{"compound": "a-InGaZnO4 (cooling rate 3 K/ps)", "system": "In atom (bonded to 6 O; 2.90 Å from the defect) at interstitial H (charge -1; as H on metal; nearest metals Ga at 1.7 Å, Zn at 1.8 Å, Ga at 2.5 Å, In at 2.9 Å and In at 3.2 Å)", "method": "r²SCAN", "remark": "not checked against measurements; a learned potential made the glass; usually not the lowest form at this charge; without the cell's charged background, about 0.2 eV higher per unit of positive charge; with the core hole its sign may differ", "initial-state In 1s binding-energy shift (relative to its element's mean in the defect-free film) [eV]": -0.13, "initial-state In 1s binding-energy shift (relative to the same atom without the defect) [eV]": -0.17}